[r2SCAN] Sc₃Si₅/GaN (101̄0) metal-semiconductor junction: specific interfacial energy = -0.72 J/m2
[r2SCAN] HfMo₂/BP (001) metal-semiconductor junction: specific interfacial energy = 1.15 J/m2
[r2SCAN] Ti₃Cu₄/Si (110) metal-semiconductor junction: specific interfacial energy = -0.04 J/m2
[r2SCAN] RhSn₂/GaN (0001̄) metal-semiconductor junction: specific interfacial energy = 1.50 J/m2